Computed values

- NbMoSe₄ (niobium molybdenum selenide) (space group P6̄m2, no. 187), point defect As_Se (next to 3 Nb), substitution level 1/16: DFT-LDA (remark: doubtful: it includes the strain energy of another functional's geometry) substitution energy 1.65 eV
- Ge3 S2 Se2 Sn1 (space group Pm, no. 6), nanosheet, 1 ML: rVV10 cleavage energy 0.50 J/m²
- Ru₃RhAl₄ intermetallic (space group Im3̄m, no. 229), point defect v_Ru (q = 0), supercell size: 32 atoms, reference: pure elements: rSCAN defect formation energy 1.62 eV
- Hf1 Se2 Te2 Zr1 (space group P2/m, no. 10): DFT (r2SCAN) density of states within about 0.2 eV of the Fermi level 0.080 states/eV per atom
- BaSrHfZrO6 (space group P2/m): SevenNet-l3i5 (machine-learned potential) energy of formation -3.29 eV per atom
- F1 H1 Hf1 Te1 (space group Pmmm, no. 47): DFT (PBEsol) density of states within about 0.4 eV of the Fermi level 0.192 states/eV per atom, energy of mixing from HfTeF2 and HfTeH2 in the P4/mmm structure -8.669 meV/atom
- RuRhAl2 (space group P4/mmm), (110) surface, 6.3 Å film: DFT (PBEsol) work function 4.81 eV
- NbC (niobium carbide) (space group P6₃/mmc, no. 194), (101̄0) facet, 6.4 Å thick: PET-MAD-S 1.6 (machine-learned potential) surface energy 2.34 J/m² [experimental value: NbC (Fm-3m): mean surface energy 2.35 J/m²]
- Cd1 Hg1 S1 Te1(112̄0) slab (space group R3m, no. 160), 8.7 Å thick: PET-OMat-S+D3(BJ) (machine-learned potential) surface energy 0.28 J/m²
- SnO2 (space group P-3m1), sheet, 1 layer: r²SCAN+D3(BJ) electron affinity 5.62 eV [experimental value: SnO2 (P42/mnm): electron affinity 4.8 eV]
- Ge3Si (space group P3m1), neutral Li interstitial, 36-atom cell: DFT (r2SCAN) calculated widest gap near the Fermi level 0.225 eV, calculated gap between filled and empty levels 0.000 eV
- SrCu₂Sb₂ (strontium copper antimonide) (space group P4/nmm, no. 129), (100) facet, 4.6 Å thick: DFT (PBE) density of states within about 0.2 eV of the Fermi level 0.445 states/eV per atom
- Pt₂Al₃ intermetallic (space group P3̄m1, no. 164), (0001) facet, 5.2 Å thick: optB86b-vdW work function 4.55 eV
- wulfenite (PbMoO4) (space group I41/a), (001) surface, 9.0 Å film: DFT (PBEsol) ionization potential 6.91 eV
- ordered Mg₀.₂₅Cd₀.₇₅O (space group P3m1, no. 156): AM05 energy of formation -1.39 eV per atom
- fcc Ag(001) slab, 4.1 Å thick: DFT (PBE) (remark: doubtful: it includes the strain energy of another functional's geometry) surface energy 0.98 J/m² [experimental value: Ag (Fm-3m): mean surface energy 1.14 J/m² (crystal-vapor)]